theta-Al2O3 (C2/m), vacancy of Al next to a vacancy of O, charge -2, spin 1/2, on the Al site with 4 O at a mean 1.77 Å and the O site with 3 Al at a mean 1.83 Å, about Cs symmetry, nucleus: Al with 6 O at 1.81 to 2.08 Å, part of the defect, 7.56 Å from the atom with the most spin | DD-PBE0 on HSE06 geometries (remark: the isotropic part lacks core polarization) | isotropic hyperfine parameter a for ²⁷Al: 0.28 MHz | axial part b of the aluminum-27 hyperfine interaction (A∥ = A_iso + 2b): 0.05 MHz
aluminium nitride, v_N-Hf_Al, spin magnetic moments of 1 and 0 μB in charge states +3 and +2, respectively | HISS (remark: the pair isn't bound at some charges; such values missed their lab check) | vertical emission energy for radiative capture of an electron by the defect in charge state +3: 4.53 eV | E_opt (vertical), hole photoionization to the valence band from charge +3: 2.09 eV
gas-phase metathesis Ni(C3H5)(C5H5) + SiH(CH3)3 → NiH(C5H5) + Si(CH2CHCH2)(CH3)3 | ωB97X-D3(BJ) | S(TS) − S(separated reactants) at 298 K and 1 bar on the triplet path: -172.9 J/(mol K) | zero-point correction to the triplet barrier height measured from the separated reactants: 1.8 kJ mol⁻¹
layered hexagonal (held flat) AlN with Mg on 16.7% of the cation sites and Zr on 16.7% of the cation sites, clamped to the wurtzite phase's (0001) plane at -2% biaxial strain, one quasi-random Al32Mg8Zr8N48 cell | r2SCAN+rVV10 | mean Bader charge on Al atoms: 2.52 e | mean Bader charge on Mg atoms: 1.69 e | mean Bader charge on Zr atoms: 2.27 e | mean Bader charge on N atoms: -2.34 e
gaseous MgCpPh, name: (cyclopentadienyl)(phenyl)magnesium | ωB97M-V//ωB97X-D3(BJ) (remark: not checked against measurements) | vertical ionization potential: 8.54 eV | adiabatic ionisation potential (AIP): 7.79 eV | AEA: 0.00 eV | anion vertical electron detachment energy (VEDE): 0.58 eV
interstitial H in amorphous In-Sn oxide (In:Sn = 9:1), mean over 11 sites with 2 In around the site, Fermi level at the conduction band minimum, against ½H2 | HSE (remark: a learned potential made the glass; not checked against measurements) | ΔE_f for q = -1, considering only hydridic H for q = -1: 1.77 eV
splitting of chemisorbed SiI4 into adsorbed SiI3 and an iodine adatom on Si-terminated Mo5Si3(110) | harmonic transition-state theory on optB88-vdW//rev-vdW-DF2 (remark: the same calculation in rev-vdW-DF2 missed its lab check on barriers; the barrier may be too low, as DFT didn't follow the whole path; it probably has a faster way to split) | log10(k_f/s⁻¹) at 200 °C: 9.7 | log10(k_f/s⁻¹) at 300 °C: 10.2 | log10(k_f/s⁻¹) at 400 °C: 10.6 | log10 of the reverse reaction rate per site in s⁻¹ at unit coverages and 300 °C: 5.2 | log10 of the reactive sticking coefficient at 300 °C: 0.0
an O vacancy with added 2 F near the interface of amorphous HfO2 on amorphous SiO2, 5.5 Å into the amorphous SiO2 from interface 1 | HSE (remark: one site in one model; not checked against measurements) | DFT reaction energy of passivation against F2 molecules, E_F at mid-gap in amorphous HfO2 (negative values exothermic): -7.68 eV | passivation energy from 2 HF with H2 as by-product, negative when exothermic, Fermi level mid-gap in amorphous HfO2: -1.87 eV
m-ZrO2 (space group P21/c) with substitutional La at 3.12% of cation sites and H at 1.56% of anion sites, zero pressure, one Zr31LaO63H SQS | r2SCAN+rVV10 | mean Z* of La: 4.21 e | mean Z* of Zr: 5.29 e | mean Z* of O: -2.66 e | mean Z* of H: -0.94 e
Al7BN8 (Cm), interstitial Ru, an ordered alloy | r2SCAN with HSE06 band edges (remark: a lower state may be missing) | E_ZPL (electron capture, initial charge +2): 2.92 eV | lattice relaxation energy for electron capture by the +2 charge state: 2.22 eV | mean phonon energy ħω for electron capture at q = +2: 36 meV | classical energy barrier to non-radiative electron capture by the defect in charge state +2: 0.05 eV
Ge–Ge oxidation by Br2(aq) in the GeH2(GeH3)-GeH3 cluster model of Ge, one-step oxidation, [etchant] = 1 M, 3 extra explicit H2O | B3LYP-D4/C-PCM (remark: this method missed its lab check; ωB97M-V's barriers for Ge and SiGe are far above those from measured etch rates) | Gibbs free energy increase at 25 °C between the two points that define the ωB97M-V barrier: 73.9 kJ mol⁻¹
reaction of the H2PO4⁻ anion with Al(OH)2(H2O)–OAl(OH)2(H2O) (model compound for Al2O3) that cleaves the Al–O linkage in water, 3 additional explicit water molecules, 1 M etchant, alternative to the lowest pathway found, incoming group binds to the metal first | PBE0-D3(BJ)/SMD//B3LYP-D4 (remark: this method missed its lab check; the metal has fewer neighbors than in many solids, so may react far more easily than its film; the metal may hold too few waters; ωB97M-V's barriers on metals are below measured ones; forms with a further bridge, which can be much lower, were left out) | Gibbs energy of activation at 25 °C taken as the largest increase from the reactants or any preceding minimum: 22.5 kJ mol⁻¹